Calculated properties

Within PBE, a 2D sheet of titanium disulfide (on the lattice of HfS2) is found to have a mean distance to the nearest neighbour of 2.484 Å, a height between the outermost atoms of 2.642 Å and a mean distance from the Ti site to its 6 nearest neighbours of 2.484 Å.